First-principles data

Q: What does r²SCAN+rVV10 give for an N atom (bonded to 2 C and Hf; one of 3 alike) of intact adsorbed Hf(NMe2)4 on OH/H-terminated Si0.5Ge0.5(100) (OH on Si and H on Ge of each dimer, alternating sides along the row) (areal coverage of 0.82 per square nanometer) (remark: one random arrangement of the alloy; at best metastable, as a reacted form is lower)?
A: The N-C bond length (min) is 1.44 Å, the longest N-C bond distance is 1.45 Å, the d(N–Hf) is 2.03 Å and the perpendicular height above the outermost heavy atom of the adsorbate-free substrate is 3.0 Å.

Q: What does r²SCAN+rVV10 give for an N atom (bonded to 2 C and Ti; one of 2 alike) of intact adsorbed Ti(NMe2)4 on bare monoclinic ZrO2(-111) (coverage 0.75 per nm²)?
A: The N-C bond length (min) is 1.44 Å, the longest N-C bond distance is 1.45 Å, the d(N–Ti) is 1.95 Å and the perpendicular height above the outermost heavy atom of the adsorbate-free substrate is 2.5 Å.

Q: What does r²SCAN+rVV10 give for an N atom (in C9H24HfN3; bonded to 2 C and Hf; one of 3 alike) of the adsorbed product of the step O-H* + Hf(NEtMe)4 → O-Hf(NEtMe)3* + HNEtMe on hydroxylated α-Al2O3(0001), with 5.1 terminal OH and 5.1 bridging OH per nm² (coverage 0.73 per nm²) (remark: the product may have lower forms)?
A: The N-C bond length (min) is 1.45 Å, the longest N-C bond distance is 1.46 Å, the d(N–Hf) is 2.02 Å and the perpendicular height above the outermost heavy atom of the adsorbate-free substrate is 2.4 Å.

Q: What does r²SCAN+rVV10 give for an N atom (bonded to 2 C and Hf, and to La of the surface; one of 3 alike) of intact adsorbed Hf(NMe2)4 on clean (0001) surface of hexagonal La2O3 (areal coverage of 0.83 per square nanometer)?
A: The N-C bond length (min) is 1.45 Å, the longest N-C bond distance is 1.46 Å, the d(N–Hf) is 2.13 Å, the bond length between adsorbate N and surface La is 2.78 Å and the perpendicular height above the outermost heavy atom of the adsorbate-free substrate is 2.2 Å.